DFT results

r2SCAN+rVV10 predicts that a free-standing (010) film of 2 cation layers cut from non-polar orthorhombic (Pbcn) ZrO2 (indexed on a 5.0 × 5.6 × 5.2 Å cell, bare) (remark: not checked against measurements) has an energy of the crystal that it was cut from relative to the bulk monoclinic (P21/c) phase of 142.5 meV per cation.

one-shot HSE06 on r2SCAN+rVV10 orbitals and geometries gives a free-standing (111) film of 5 cation layers cut from cubic (Fm-3m) HfO2 (with 2 H2O taken up on each face per 44 Å² cell) (remark: not checked against measurements) an energy of the crystal that it was cut from relative to the bulk monoclinic (P21/c) phase of 238.1 meV per cation.

PBEsol on r2SCAN+rVV10 geometries gives a free-standing Hf0.5Zr0.5O2 slab (parent phase: tetragonal P42/nmc, orientation: (001), cation layers: 6) (indexed on a 3.6 × 3.6 × 5.2 Å cell, Hf and Zr in alternate planes, in-plane lattice relaxed, with areas as cut, bare) (remark: not checked against measurements) an energy of the crystal that it was cut from relative to the bulk monoclinic (P21/c) phase of 106.7 meV per cation.